Within r2SCAN, Y2FeAl3 (R-3m) is found to have a calculated density of 4.48 g cm⁻³, an energy relative to competing phases of 25 meV/atom, an E$_{coh}$ per atom of 4.37 eV/atom and a D(E$_F$) of 0.77 per eV per atom.
cubic In$_3$AlP$_4$ (P-43m) was studied in r2SCAN+rVV10, where its crystal elongation from the Wulff construction equals 1, its flatness of the Wulff construction equals 1, its surface area fraction of the dominant form on the equilibrium crystal shape equals 97 %, its area-averaged γ of the equilibrium crystal shape (ECS) equals 0.92 J/m², its 5 nm particle formation energy equals -0.254 eV/atom and its ECS sphericity equals 0.914.
Within HSEsol, tetragonal BaMg$_8$Cd$_{23}$Se$_{32}$ (P-42m) is found to have a ΔH$_f$ of -0.9 eV/atom.
A neutral In vacancy in Gd3Pd2In3 (P-62m) was studied in r2SCAN, where its ΔM$_{tot}$ per vacancy equals 0.34 μB.